First-principles data

formula  space group  case  functional  electron affinity [eV]  experiment
CdSnAs$_2$(11$\bar{2}$0) slab  R$\bar{3}$m  slab thickness = 4.0 Å  DFT (PBEsol)  3.95  CdSnAs2 (I-42d): electron affinity 4.9 eV
alpha-Rh$_2$O$_3$(0001) slab  -  slab thickness = 7.0 Å  DFT-LDA  4.79  -